Crystal & Symmetry & Case & Theory & Remark & Result \\
\hline
Ni3Zn3GaBi & Amm2 & - & PBE & - & density of states within about 0.2 eV of the Fermi level 0.476 states/eV per atom \\
Cu3CoN & R3m & keeping the Ni3CoN lattice & LDA & - & density of states within about 0.2 eV of the Fermi level 0.731 states/eV per atom; largest spin moment on one atom 0.000 μB \\
PbPd3Se4 & Pmmm & on the lattice of PbPd3S4 & PBE & - & density of states within about 0.2 eV of the Fermi level 0.323 states/eV per atom \\
fcc Cu & - & - & PBE & - & density of states within about 0.2 eV of the Fermi level 0.296 states/eV per atom; mean Fermi velocity 10.94 10⁵ m/s \\
TiReSi & P-62m & - & LDA & - & density of states within about 0.2 eV of the Fermi level 0.251 states/eV per atom \\
ordered Ta0.5Nb0.5C & R-3m & (0001) plane strained biaxially by +2.25% & PBEsol & - & density of states within about 0.2 eV of the Fermi level 0.337 states/eV per atom; mean Fermi velocity 7.392 10⁵ m/s; energy relative to the unstrained cell 21.39 meV/atom; mean in-plane stress, positive in tension 13.41 GPa \\
B2 RhAl & Pm-3m & - & PBEsol & - & density of states within about 0.2 eV of the Fermi level 0.269 states/eV per atom; mean Fermi velocity 5.669 10⁵ m/s; Drude plasma energy (mean over directions) 4.917 eV; resistivity times mean free path, ρλ (mean over directions) 16.98 10⁻¹⁶ Ω m² \\
AgIn & P-6m2 & +0.75% [11-20] uniaxial strain & r2SCAN & - & density of states within about 0.2 eV of the Fermi level 0.279 states/eV per atom; mean Fermi velocity 11.69 10⁵ m/s; energy relative to the unstrained cell 0.332 meV/atom; uniaxial stress, positive in tension 0.565 GPa \\
InFeO3 & R-3c & - & RPBE & - & density of states within about 0.2 eV of the Fermi level 0.598 states/eV per atom; spin polarisation near the Fermi level -51.60 %; largest spin moment on one atom 2.286 μB \\
ZrTiPd2Si4 & Pm & (100) plane strained biaxially by -1% & PBEsol & - & density of states within about 0.2 eV of the Fermi level 0.309 states/eV per atom; energy relative to the unstrained cell 1.836 meV/atom; mean in-plane stress, positive in tension -1.750 GPa \\
TaNbC & P3m1 & - & r2SCAN & doubtful: the k-mesh, or the interpolation on it, may be too coarse & density of states within about 0.2 eV of the Fermi level 0.231 states/eV per atom \\
Zr3CN & R-3 & -3% biaxial strain in the (0001) plane, other dimensions held & LDA & - & density of states within about 0.2 eV of the Fermi level 0.679 states/eV per atom \\
CoAl & P213 & - & PBEsol & - & density of states within about 0.2 eV of the Fermi level 0.771 states/eV per atom \\
RuCoSi2 & P21 & - & vdW-DF-cx & - & density of states within about 0.2 eV of the Fermi level 0.606 states/eV per atom; spin polarisation near the Fermi level -11.87 %; largest spin moment on one atom 0.551 μB \\
ZrMoN2 & P-3m1 & (11-20) plane strained biaxially by +3% & WC & - & density of states within about 0.2 eV of the Fermi level 0.299 states/eV per atom \\
Pd2Ni2GeSi & P-6m2 & - & LAK & - & density of states within about 0.2 eV of the Fermi level 0.487 states/eV per atom \\
Zn3TlPAs2 & P-6m2 & (0001) plane strained biaxially by +1% & PBEsol & - & density of states within about 0.2 eV of the Fermi level 0.512 states/eV per atom; energy relative to the unstrained cell 1.421 meV/atom \\
MoPtTe4 & P-6m2 & - & r2SCAN & - & density of states within about 0.2 eV of the Fermi level 0.456 states/eV per atom \\
CrMnTe2 & R3m & - & SCAN & - & density of states within about 0.2 eV of the Fermi level 0.403 states/eV per atom; mean Fermi velocity 4.211 10⁵ m/s; spin polarisation near the Fermi level 100 %; largest spin moment on one atom 4.344 μB \\
BaSrNb2O6 & P4/mmm & +2.25% shear, axes [110] and [001] & PBEsol & - & density of states within about 0.2 eV of the Fermi level 0.248 states/eV per atom; energy relative to the unstrained cell 1.505 meV/atom; shear stress 1.610 GPa \\
K2WAuF6 & Fm-3m & - & PBE & doubtful: a missing or small moment may come from starting with too little spin, or none & density of states within about 0.2 eV of the Fermi level 1.280 states/eV per atom \\
NbTi3Si2Ge2 & Pmmm & at 7.5 GPa & LDA & - & density of states within about 0.2 eV of the Fermi level 0.590 states/eV per atom \\
V3NbC3Si & Immm & - & r2SCAN & - & density of states within about 0.2 eV of the Fermi level 0.671 states/eV per atom \\
Cu2SeTe & P-6m2 & -1.6% uniaxial strain along [0001] & PBE & - & density of states within about 0.2 eV of the Fermi level 0.582 states/eV per atom; mean Fermi velocity 6.485 10⁵ m/s \\
HfNi2 & Fd-3m & keeping the HfZn2 lattice & AM05 & - & density of states within about 0.2 eV of the Fermi level 0.644 states/eV per atom; largest spin moment on one atom 0.000 μB \\
InGaNAs & Pm & +1% uniaxial deformation along [010], cell otherwise fixed & PBE & - & density of states within about 0.2 eV of the Fermi level 0.099 states/eV per atom \\
TiTaN2 & P3m1 & (0001) plane strained biaxially by +1.6% & PBEsol & - & density of states within about 0.2 eV of the Fermi level 0.657 states/eV per atom; mean Fermi velocity 2.933 10⁵ m/s; energy relative to the unstrained cell 4.354 meV/atom; mean in-plane stress, positive in tension 3.974 GPa \\
CuFeSe2 & P3m1 & -0.75% biaxial strain in the (0001) plane & PBEsol & - & density of states within about 0.2 eV of the Fermi level 1.026 states/eV per atom; mean Fermi velocity 2.039 10⁵ m/s; spin polarisation near the Fermi level -34.57 %; largest spin moment on one atom 3.012 μB \\
K2AuMnF6 & Fm-3m & - & PBEsol & - & density of states within about 0.2 eV of the Fermi level 0.139 states/eV per atom; spin polarisation near the Fermi level 100 %; largest spin moment on one atom 3.328 μB \\
YFe2B2 & I4/mmm & - & r2SCAN+rVV10 & - & density of states within about 0.2 eV of the Fermi level 0.489 states/eV per atom; spin polarisation near the Fermi level -43.37 %; largest spin moment on one atom 1.077 μB \\
Zr4MoC5 & R-3m & +2.4% uniaxial strain along [0001], other dimensions held & r2SCAN & - & density of states within about 0.2 eV of the Fermi level 0.212 states/eV per atom; energy relative to the unstrained cell 10.16 meV/atom; uniaxial stress, positive in tension 11.01 GPa \\
Ni3Cu3Sn2 & Pm & +2% [100] uniaxial strain & PBEsol+SOC & - & density of states within about 0.2 eV of the Fermi level 0.508 states/eV per atom \\